Simulation summary

| Formula | Case | Method | Remark | Result |
|---|---|---|---|---|
| adsorbate-free GaAs(001)-β2(2×4) | reaction PH3(g) → PH2* + H* (dissociative adsorption; PH2 goes to the Ga atom and H to the As atom) at a threefold atom at the trench's edge and the dimer atom that it bears (bare Ga and bare As), 2.55 nm² surface cell | r2SCAN+rVV10 | - | zero-point correction to the activation barrier (from the adsorbed state) -0.11 eV; zero-point correction to the transition-state energy (relative to the separated reactants) -0.03 eV; zero-point correction to the adsorption energy before reaction 0.07 eV; zero-point correction to the reaction energy (from the separated reactants to the product) 0.03 eV |
| β-Si3N4(0001) slab capped with 6.0 NH2/nm² and 6.0 NH/nm² | etch step (*N)2HfF2 + H2O(g) → (*N)HfF2(OH) + *NH (H2O breaking the Hf-N back bond; once the site has reacted with 1 HF; Hf in place of the reacting Si atom; the site also has a dative bond to *NH; the site also has a dative bond to *NH2), 1.50 nm² surface cell | r2SCAN+rVV10 | - | zero-point correction to the activation barrier (from the adsorbed state) -0.09 eV; zero-point correction to the transition-state energy (relative to the separated reactants) 0.00 eV; zero-point correction to the adsorption energy before reaction 0.09 eV; zero-point correction to the reaction energy (from the separated reactants to the product) 0.10 eV |
| a-SiO2 (4.1 OH/nm²) | etch step (*O)2SiF2 + CH2F2(g) → (*O)SiF3 + *OCH2F (CH2F2 breaking the Si-O back bond; once the site has reacted with 1 HF), reacting Si: initial d(Si-F) = 1.57, 1.58 Å, d(Si-O) = 1.60, 1.61 Å, 1.61 Å bond broken, 1.45 nm² supercell | r2SCAN+rVV10 | one patch of a glass that a learned potential made; one site of one small amorphous model; the surface is metastable, as it has a lower form | zero-point correction to the activation barrier (from the adsorbed state) -0.05 eV; zero-point correction to the transition-state energy (relative to the separated reactants) -0.03 eV; zero-point correction to the adsorption energy before reaction 0.02 eV; zero-point correction to the reaction energy (from the separated reactants to the product) 0.04 eV |
| Si(111):F with one F per top Si | etch step (*Si)3Si• + CH3Cl(g) → (*Si)3SiCl + CH3(g) (the dangling bond taking Cl from CH3Cl), 1.15 nm² surface cell | r2SCAN+rVV10 | - | zero-point correction to the activation barrier (from the adsorbed state) -0.06 eV; zero-point correction to the transition-state energy (relative to the separated reactants) -0.04 eV; zero-point correction to the adsorption energy before reaction 0.03 eV; zero-point correction to the reaction energy (from the separated reactants to the separated products) -0.17 eV |